InGaZnO₄ (amorphous), O atom (bonded to 1 In and 2 Ga; 2.71 Å from the defect) at interstitial H (charge -1; as H on metal; nearest metals In at 2.1 Å, In at 2.1 Å, Zn at 2.7 Å, Ga at 2.7 Å and In at 2.7 Å); HSE06 on r2SCAN geometries (remark: such values missed their lab check; a learned potential made the glass; usually not the lowest form at this charge); ¹⁷O NMR quadrupolar coupling parameter C_Q: 5.10 MHz